DFT-r2SCAN gives the complex formed by interstitial hydrogen and zirconium replacing lanthanum in A-type lanthanum oxide (defect charge of -2) an O Bader charge (one atom, 3.4 Å from the defect center) of -1.43 e, a mean Bader charge on 3 O atoms at 3.5 Å from the defect centre of -1.40 e, a mean Bader charge on 2 O atoms at 4.2 Å from the defect centre of -1.36 e, an O Bader charge (one atom, 4.3 Å from the defect center) of -1.43 e, a mean Bader charge on 2 La atoms at 4.5 Å from the defect centre of 2.08 e and a mean Bader charge on 2 La atoms at 4.6 Å from the defect centre of 2.07 e. r²SCAN-D4/SMD//B3LYP-D4 gives the aqueous cleavage of the Si-H bond of SiH(SiH3)2-H (a cluster model of silicon) by HF (no further explicit waters, etchant at 1 mol/L, direct path with no adduct) (remark: this method missed its lab check; the change with temperature is unreliable) a log10 k (Eyring, per bond, k in s⁻¹, 80 °C, 1 M etchant) of -11.3. DFT-r2SCAN gives a Ga atom (bonded to 5 O; 3.24 Å from the defect) at an O vacancy with one H 2.4 Å away (charge -1; as H on metal; the missing O was bonded to 4 Ga; the metals nearest to the vacant site are Ga at 1.2 Å, Ga at 1.5 Å, Ga at 3.2 Å, Ga at 3.4 Å and Ga at 3.4 Å) in amorphous Ga2O3 (a-Ga2O3) (remark: not checked against measurements; a learned potential made the glass; metals trap two of the electrons; without the cell's charged background, about 0.2 eV higher per unit of positive charge; with the core hole its sign may differ) an initial-state Ga 1s binding energy relative to the average for gallium in the defect-free film of 0.11 eV and an initial-state Ga 1s core-level binding energy shift relative to the same atom in the defect-free structure of -0.04 eV. HSE06 ΔSCF on r²SCAN+rVV10 geometries gives a surface Hf atom (bonded to 5 O, and to Cl of the adsorbate; 0.9 Å below the adsorbate-free surface's top heavy atom; Hf-O 1.93 to 2.18 Å, Hf-adsorbate Cl 2.79 Å) beside reacted Si2Cl6 (split into Cl4Si2 (on O) and 2 × Cl (on Hf)) on bare monoclinic HfO2(001) (coverage 0.95 per nm²) (remark: its lab check passed, but had no case like this; the surface is metastable, as it has a lower form; other products may be lower; less sure for a transition metal in a compound) a ΔEB(Hf 4f7/2) relative to the substrate line of 0.19 eV. r²SCAN+rVV10 predicts that a surface Zr atom (bonded to 6 O, and to P of the adsorbate; 1.6 Å below the adsorbate-free surface's top heavy atom) beside intact adsorbed PH3 on monoclinic ZrO2(-111) hydroxylated to 4.5 bridged OH groups/nm² (surface coverage 0.75 nm⁻²) has a shortest Zr-O bond distance of 2.02 Å, a distance from Zr to its farthest bonded O neighbor of 2.33 Å and a r(Zr_surf–P_ads) of 2.95 Å. HISS + transition-state theory with r²SCAN prefactors gives an O vacancy in amorphous InGaZnO4 of low density (4.75 g/cm³) (168-atom sample no. 5) (remark: a learned potential made the glass; not checked against measurements; corrected for the glass's own relaxation) a defect diffusivity at 100 °C in charge state +2, as log10(D in cm²/s) of -21.3, a defect diffusivity at 200 °C in charge state +2, as log10(D in cm²/s) of -17.1, a defect diffusivity at 300 °C in charge state +2, as log10(D in cm²/s) of -14.3 and a defect diffusivity at 400 °C in charge state +2, as log10(D in cm²/s) of -12.5. r²SCAN+rVV10 on r²SCAN geometries gives an excess Ir atom in non-crystalline CaMgSi2O6 (charge q = -1, EF − E_VBM = Eg/2, mean of the per-cell minimum-energy sites) (remark: not checked against measurements; a learned potential made the glass) a solution energy relative to bulk Ir of 4.24 eV and a solution energy referenced to the isolated Ir atom of -3.33 eV. HISS predicts that the complex formed by chlorine replacing carbon and a carbon antisite on the silicon site in 4H-silicon carbide (hexagonal C site plus cubic (k) Si site, M(q = +1) = 0 μ_B, M(q = 0) = 1 μ_B) (remark: such values missed their lab check) has a vertical photoionization energy for electron emission from charge state 0 of 1.50 eV, a vertical emission energy for radiative hole capture at charge state 0 of 2.18 eV and a vertical excitation energy from the VBM to the defect level, initial charge state +1 of 3.66 eV. r²SCAN+rVV10 predicts that t-ZrO2:Al (P42/nmc) with 12.5% Al on the cation sublattice and 3.12% charge-compensating V_O on the O sublattice (film constrained in plane to the (111) net of the polar phase, biaxially strained by +2%, own lowest-energy orientation, alloy modeled by one Zr28Al4O62 SQS) (remark: this method missed its lab check; the tetragonal cell is distorted, and is tetragonal only on average) has a direction-averaged clamped-strain static permittivity of 28.6, a clamped out-of-plane static dielectric constant, with the fourfold axis tilted about 55° from the normal of 24.3, a smallest principal component of the clamped static dielectric tensor of 20.5, an intermediate principal static dielectric constant (strain-clamped) of 30.4 and a largest principal static relative permittivity ε^S of 35.0. RPBE + transition-state theory with r²SCAN vibrations gives Mo–vacancy pair on the Si sublattice in MoSi2 (molybdenum disilicide) (space group I4/mmm) (remark: the same calculation in r2SCAN missed its lab check on diffusion in compounds; a lower path may exist; uses lower magnetic states in which it wasn't relaxed) a log10(D_defect,c / cm² s⁻¹) at 300 °C of -27.1. DD-PBE0 on r²SCAN geometries predicts that an excess Ag atom in non-crystalline InGaZnO4 (charge q = +2, EF − E_VBM = Eg/2, mean of the per-cell minimum-energy sites) (remark: not checked against measurements; a learned potential made the glass) has a solution energy referenced to the isolated Ag atom of -2.06 eV. r²SCAN+rVV10//rev-vdW-DF2 gives Si2H6 on Si-terminated C54 TiSi2(111) with preadsorbed CH3 (10.3 nm⁻²) (A = 1.36 nm²) (remark: the same calculation in rev-vdW-DF2 missed its lab check on clean surfaces; the surface itself rearranges; the layer rearranges into a lower form than its reference; an adsorbed state may be short-lived; the layer has a lower arrangement that the search missed; may include a further rebuilding of the surface) an E_ads (negative if bound) of -0.31 eV. DD-PBE0 on HSE06 geometries gives the complex formed by interstitial hydrogen and lanthanum replacing hafnium in zircon-type hafnium silicate (charge +1, spin 1/2, about C1 symmetry, nucleus: La with 8 O at 2.24 to 2.50 Å and 1 H at 2.64 Å, part of the defect, 4.79 Å from the atom with the most spin) (remark: the defect's images may have set the spin's place; the isotropic part lacks core polarization) an isotropic HFCC for lanthanum-139 of 14.7 MHz and a ¹³⁹La dipolar hyperfine term A_dip (A∥ = A_iso + 2A_dip) of 7.02 MHz. transition-state theory on RPBE//r²SCAN+rVV10 gives the reaction O-Co(MeCp)* + H2O → O-Co(OH)* + MeCpH (co-reactant's ligand exchange; following O-H* + Co(MeCp)2 → O-Co(MeCp)* + MeCpH; the grafted Co is bonded to one O and one OH of the surface) on hydroxylated α-cristobalite SiO2(101) with 4.9 single silanols per nm² (surface supercell of 1.63 nm²) (remark: r2SCAN+rVV10 missed its lab check on barriers; a higher saddle may lie on the way; a spin crossing wasn't calculated; the reference surface relaxed to a lower form) a log10 r (r in s⁻¹ per free site), from the gas phase at 1 Torr and 100 °C of -7.5, a log10 r (r in s⁻¹ per free site), from the gas phase at 1 Torr and 200 °C of -5.6, a log10 r (r in s⁻¹ per free site), from the gas phase at 1 Torr and 300 °C of -4.4, a log10 r (r in s⁻¹ per free site), from the gas phase at 1 Torr and 400 °C of -3.5, a log10(k/s⁻¹) from the adsorbed state at 100 °C of -3.8 and a log10(k/s⁻¹) from the adsorbed state at 200 °C of -0.3. ωB97X-D3(BJ) predicts that the activated complex in the gas-phase addition reaction between WOF4 and BCl3 that gives W(BCl2O)ClF4 (via the spin-singlet route) has an absolute frequency of the imaginary mode of 137 1/cm and a sum of Hirshfeld charges on the atoms of the first reactant of -0.12 e. DFT-HSE06 predicts that migration of the silver interstitial in zinc-blende ZnS (space group F-43m) (path: the lowest for long-range travel, charge +1) (remark: a rival form or path lies close; an unconfirmed saddle; not checked against measurements) has a lowest principal component of the activation elastic dipole tensor, transition state minus the orientation average of the ground state (positive if the crystal expands) of -0.6 eV, an intermediate principal value of the saddle-point elastic dipole tensor relative to the orientation-averaged ground state (positive = expansive) of 3.6 eV and a highest principal value of the activation elastic dipole tensor (saddle point minus orientation-averaged ground state, positive for expansion) of 3.6 eV.